{"compound": "Mg4ScSe5", "space_group": "I4/mmm", "method": "DFT-r2SCAN", "formation energy per atom [eV/atom]": -1.5}